Simulation summary

La2TaIr4Ge3 (P-4m2, No. 115) | r2SCAN | bare intraband plasma frequency ħω_p 2.26 eV | minimum unscreened plasma energy over polarizations 1.25 eV | lowest bulk plasmon energy 15.55 eV | solar absorptance of an opaque sample 52 % | light transmittance τ_v of a 10 nm layer 30 % | width of the hyperbolic frequency range 0.00 eV
BiIn2Se4 (I4/m, No. 87) | r2SCAN+rVV10 | electron effective mass in the ab plane 2.7 mₑ | m_e*[001] 3.1 mₑ
LaZnGeO (P4/nmm) | r2SCAN | reflectance (λ = 450 nm) 46 % | reflectance (λ = 550 nm) 31 % | reflectance (λ = 633 nm) 22 % | reflectance (λ = 650 nm) 20 %
MgTe3O8 (C2/c, No. 15) | r2SCAN | density of states effective mass for electrons 0.53 mₑ | effective DOS N_c (T = 300 K) 9.7e+18 cm^-3 | energy separation between the two lowest conduction bands 0.06 eV | effective mass (holes) 1.1 mₑ | hole DOS mass m_dh 5.1 mₑ | effective density of states for holes at room temperature 2.9e+20 cm^-3